Interstitial F in MgAl2O4 spinel (Fd-3m) was studied in r²SCAN with HSE06 band edges (remark: a lower state may be missing; the host's gap may be too narrow; the carriers probably lie mostly on the host's atoms), where its transition level above valence band (+1/-1) equals 2.71 eV and its transition level below conduction band (+1/-1) equals 4.47 eV.
The reaction Ru(chd)(CO)3 → Ru(chd)(CO)2* + CO* (Ru(chd)(CO)3 = tricarbonyl(1,3-cyclohexadiene)ruthenium) on clean Mo(110) surface (surface cell area 1.12 nm²) was studied in r²SCAN+rVV10, where its Ru-C distance at the transition state (a bond that the reaction breaks) equals 2.80 Å and its lower bound on the transition state's imaginary frequency equals 30 cm-1.